Computed values

When a neutral N<sub>i</sub> center in trigonal NbZrCN (space group P3m1) (36 atoms per supercell, pure elements as reference) is calculated with DFT (PBEsol), the E<sub>form</sub> is 2.65 eV.
We ran TM on a neutral H<sub>i</sub> center in hexagonal Ga<sub>6</sub>Ni<sub>4</sub>Ba (space group P-6m2) (33 atoms per supercell, pure elements as reference) (remark: doubtful: it includes the strain energy of another functional's geometry) and found that its E<sub>form</sub> is 0.04 eV.
When a neutral Ga vacancy (next to 3 Ga, 3 Hf and 8 Pd) in HfPd3Ga2 (space group P-3m1) (36-atom cell, from the pure elements) is calculated with DFT (PBEsol), the E<sub>form</sub> is 1.41 eV.
When a neutral Ga<sub>Rh</sub> center in cubic GaCuRhTa (space group F-43m) (32 atoms per supercell, pure elements as reference) is calculated with hybrid DFT (HSE06) (remark: doubtful: it includes the strain energy of another functional's geometry), the E<sub>form</sub> is 3.75 eV.
We ran PET-OMat-S (machine-learned potential) on a neutral Va<sub>Si</sub> center in cubic Ni<sub>4</sub>Ca<sub>3</sub>Si<sub>4</sub> (space group I-43m) (33 atoms per supercell, pure elements as reference) and found that its E<sub>form</sub> is 1.25 eV.
When a neutral Va<sub>Al</sub> center (next to 6 Al, 4 Co, 2 Ni and 2 Ru) in orthorhombic Al<sub>6</sub>NiCo<sub>3</sub>Ru<sub>2</sub> (space group Pmmm) (24 atoms per supercell, pure elements as reference) is calculated with hybrid DFT (HSE06) (remark: doubtful: it includes the strain energy of another functional's geometry), the E<sub>form</sub> is 4.31 eV.
We ran SevenNet-l3i5 (machine-learned potential) on a neutral Va<sub>N</sub> center (site 2 of 7) in monoclinic Al<sub>4</sub>Ga<sub>4</sub>N<sub>7</sub>As (space group Cm) (32 atoms per supercell, pure elements as reference) and found that its E<sub>form</sub> is 3.45 eV.
We ran GAM on a neutral Cu<sub>Fe</sub> center in quadruple perovskite CdCu<sub>3</sub>Fe<sub>4</sub>O<sub>12</sub> (40 atoms per supercell, pure elements as reference) (remark: doubtful: it includes the strain energy of another functional's geometry) and found that its E<sub>form</sub> is 2.63 eV.
When a neutral Ge<sub>Ti</sub> center (14-fold site) in orthorhombic Ti<sub>5</sub>Ge<sub>3</sub> (space group Fmmm) (supercell size: 32 atoms, chemical potential limit: Ti-rich) is calculated with DFT (r2SCAN), the E<sub>form</sub> is 4.12 eV.
When a neutral Sn<sub>Pd</sub> center in tetragonal Sn<sub>2</sub>AuPdLa (space group P4/nmm) (30 atoms per supercell, pure elements as reference) is calculated with hybrid DFT (HSE06) (remark: doubtful: it includes the strain energy of another functional's geometry), the E<sub>form</sub> is 2.08 eV.
When a neutral Si vacancy in Ca5InSi2 (space group Fmmm) (32-atom cell, from the pure elements) is calculated with hybrid DFT (HSE06) (remark: doubtful: it includes the strain energy of another functional's geometry), the E<sub>form</sub> is 1.31 eV.
We ran PET-OMAD-S+D3(BJ) (machine-learned potential) on a neutral Va<sub>N</sub> center (site 4 of 6) in monoclinic Ga<sub>2</sub>B<sub>5</sub>N<sub>6</sub>As (space group Cm) (42 atoms per supercell, pure elements as reference) and found that its E<sub>form</sub> is 3.32 eV.
We ran r2SCAN+rVV10 on a neutral Va<sub>Al</sub> center (site 1 of 2) in tetragonal Al<sub>4</sub>Co<sub>5</sub>Mn (space group P4/mmm) (40 atoms per supercell, pure elements as reference) and found that its E<sub>form</sub> is 4.10 eV.
We ran SCAN+rVV10 on a neutral Sn<sub>Se</sub> center (site 3 of 4) in monoclinic TaSn<sub>2</sub>TiSe<sub>8</sub> (space group C2/m) (24 atoms per supercell, pure elements as reference) (remark: doubtful: it includes the strain energy of another functional's geometry) and found that its E<sub>form</sub> is 1.35 eV.
We ran r2SCAN+SOC on a neutral B vacancy in YPd3AuB (space group P-31m) (36-atom cell, from the pure elements) (remark: doubtful: it includes the strain energy of another functional's geometry) and found that its E<sub>form</sub> is 0.21 eV.
When a neutral Al-on-Rh antisite in Mg2RhAl3 (space group P63/mmc) (36-atom cell, from the pure elements) is calculated with hybrid DFT (HSE06) (remark: doubtful: it includes the strain energy of another functional's geometry), the E<sub>form</sub> is 2.57 eV.
We ran DFT (LDA) on a neutral Va<sub>Pt</sub> center in tetragonal GaNiPt<sub>2</sub> (space group P4/mmm) (32 atoms per supercell, pure elements as reference) (remark: doubtful: it includes the strain energy of another functional's geometry) and found that its E<sub>form</sub> is 1.95 eV.
When a neutral Tl<sub>Al</sub> center in cubic AlTl<sub>2</sub>NaF<sub>6</sub> (space group Fm-3m) (40 atoms per supercell, pure elements as reference) is calculated with PET-OMat-S (machine-learned potential), the E<sub>form</sub> is 7.67 eV.
When a neutral Va<sub>Al</sub> center (site 1 of 3) in trigonal Al<sub>3</sub>In<sub>3</sub>N<sub>2</sub>As<sub>4</sub> (space group P3m1) (36 atoms per supercell, pure elements as reference) is calculated with DFT (r2SCAN), the E<sub>form</sub> is 3.86 eV.
When a neutral Pt<sub>Te</sub> center (site 1 of 2) in triclinic ordered PtSe<sub>1.2</sub>Te<sub>0.8</sub> (space group P-1) (30 atoms per supercell, pure elements as reference) is calculated with rVV10, the E<sub>form</sub> is 1.14 eV.
When a neutral Va<sub>Se</sub> center (3-fold site) in monoclinic VYOSe<sub>2</sub> (space group C2/m) (30 atoms per supercell, pure elements as reference) is calculated with hybrid DFT (HSE06) (remark: doubtful: it includes the strain energy of another functional's geometry), the E<sub>form</sub> is 3.72 eV.
When a neutral Va<sub>B</sub> center in orthorhombic Nb<sub>5</sub>B<sub>2</sub>As (space group Fmmm) (32 atoms per supercell, pure elements as reference) is calculated with DFT (PBEsol), the E<sub>form</sub> is 3.44 eV.
We ran DFT (r2SCAN) on a neutral Va<sub>P</sub> center (next to 2 Nb and 4 Ta) in monoclinic Nb<sub>3</sub>Ta<sub>3</sub>AsP<sub>5</sub> (space group Cm) (36 atoms per supercell, pure elements as reference) (remark: doubtful) and found that its E<sub>form</sub> is 4.38 eV.
We ran mBEEF on a neutral Va<sub>B</sub> center in rhombohedral IrCa<sub>2</sub>B (space group R3m) (28 atoms per supercell, pure elements as reference) (remark: doubtful: it includes the strain energy of another functional's geometry) and found that its E<sub>form</sub> is 1.33 eV.